DFT results

formula & symmetry & case & functional & remark & result \\
\hline
fluorinated monoclinic ZrO$_2$($\bar{1}$11) surface at a F coverage of 18.0 nm⁻² & - & ligand transfer F* + TiCl4 → Cl* + TiFCl3, which hands Cl to a top Zr atom (originally bonded to 5 F and 3 O; already with 2 Cl in place of as many F), surface unit cell of 1.33 nm² & r²SCAN+rVV10 & other bonds change too; the saddle covers only part of the step; the starting surface has a lower form; the surface is metastable, as it has a lower form & change in zero-point energy from the separated reactants to the transition state 0.02 eV \\
gas-phase reaction Al(CH$_3$CH(CH$_3$)O)(CH$_3$)$_2$ + Cl → Al(CH$_3$CH(CH$_2$)O)(CH$_3$)$_2$ + HCl, an abstraction & - & - & collision-limit rate theory on ωB97M-V//ωB97X-D3(BJ) & no saddle was found, and the real rate may be far lower; the pair may be trapped as a complex & upper limit to log₁₀ k at 100 °C (high-pressure limit, k in cm³ molecule⁻¹ s⁻¹) -9.4; upper limit to log₁₀ k at 200 °C (high-pressure limit, k in cm³ molecule⁻¹ s⁻¹) -9.3; upper limit to log₁₀ k at 300 °C (high-pressure limit, k in cm³ molecule⁻¹ s⁻¹) -9.3; upper limit to log₁₀ k at 400 °C (high-pressure limit, k in cm³ molecule⁻¹ s⁻¹) -9.3 \\
an adlayer of atomic O on Si/Ti-terminated Ti5Si3(0001) & - & 1.44 nm² cell & rev-vdW-DF2 & the surface itself rearranges; lies above a mixture of thinner and denser layers in rev-vdW-DF2; may be far too high, as forms that rebuild the surface were set aside & electron work function at a surface coverage of 18.1 nm⁻² 5.31 eV; average Bader charge per adsorbate at a coverage of 18.1 nm⁻² -1.40 e \\
wurtzite GaN & P63mc & F on N's site next to P on N's site, charge +1, spin 1/2, about C1 symmetry, nucleus: P with 4 Ga at 2.22 to 2.25 Å, part of the defect, 2.23 Å from the atom with the most spin & PBEsol on HSE06 geometries & this charge is never the stable one; the isotropic part lacks core polarization; in a test radical the isotropic part was over 25% off the all-electron value & isotropic hfcc a(³¹P) 31.5 MHz; ³¹P anisotropic hyperfine coupling constant b (A∥ = a + 2b) 10.6 MHz \\